{"formula": "H12 K4 Li1 Mg3", "sg": "Im-3m", "xc": "r2SCAN", "volume [Å³ per atom]": 13}